First-principles data

With r²SCAN+rVV10, we obtain for ScHf3P2S4 [R-3m] a net magnetic moment μ of 0.00 μB/atom.
With DFT (r2SCAN), we obtain for Sr13Nd3Al8Ta8O48 [F-43m] (remark: 4f moments left out) a net magnetic moment μ of 0.03 μB/atom.
With r²SCAN+rVV10, we obtain for KSc3Te4 [P-3m1] a net magnetic moment μ of 0.00 μB/atom.
With DFT (r2SCAN), we obtain for Y3O2 [P63/mmc] a net magnetic moment μ of 0.00 μB/atom.
Calculations on La2Co5Ga2 [R-3m] with DFT (r2SCAN) yield a net magnetic moment μ of 0.26 μB/atom.
With r²SCAN+D4, we obtain for Mo4S35 [P-1] a net magnetic moment μ of 0.00 μB/atom.
Calculations on NiZn2 [Cmcm] with DFT (r2SCAN) yield a net magnetic moment μ of 0.00 μB/atom.
Calculations on CsPb26Se26Br [R3m] with HSEsol yield a net magnetic moment μ of 0.00 μB/atom.
With DFT (r2SCAN), we obtain for Pd5AgAu3In [P4/nmm] a net magnetic moment μ of 0.00 μB/atom.
With r²SCAN+rVV10, we obtain for ZnSnSbP [Cc] a net magnetic moment μ of 0.00 μB/atom.
With DFT (r2SCAN), we obtain for CuMnSe2 [I-42d] a net magnetic moment μ of 1.00 μB/atom.
Calculations on CaLu2O4 [Pnma] with DFT (r2SCAN) yield a net magnetic moment μ of 0.00 μB/atom.
With DFT (r2SCAN), we obtain for Sc2Al2S2F7 [I4/mmm] a net magnetic moment μ of 0.00 μB/atom.
With r²SCAN+rVV10, we obtain for CuCdZnTe3 [Cm] a net magnetic moment μ of 0.00 μB/atom.
Calculations on MnFeRh2 [Fm-3m] with DFT (r2SCAN) yield a net magnetic moment μ of 2.27 μB/atom.
With DFT (r2SCAN), we obtain for Nb6GaC4 [Cmcm] a net magnetic moment μ of 0.00 μB/atom.